## alpha-Ti$_3$C$_2$Si, C-site P, 1 in 16
DFT-r2SCAN results
near-Fermi-level density of states (DOS, window half-width ≈ 0.4 eV): 0.320 states/eV per atom

## KAgIn2Se2 (P-3m1)
SevenNet-0 (machine-learned potential) results
bulk modulus B: 36 GPa

## Bi$_2$Sb$_2$Se$_3$Te$_3$ (C2/m), freestanding sheet, 2 layers
PBE+D4 results
VBM depth below vacuum: 4.99 eV

## TiRuGe (P4/nmm), (001) face, 18.2 Å film
revPBE results
near-Fermi-level density of states (DOS, window half-width ≈ 0.2 eV): 0.430 states/eV per atom